Calculations on NiTa2O6 [P4_2/mnm] with r2SCAN+U (remark: without scattering by spins) yield a directionally averaged isotopically pure lattice thermal conductivity κ_lat at 300 K from the Boltzmann transport equation with r²SCAN+U of 6.39 W/m-K.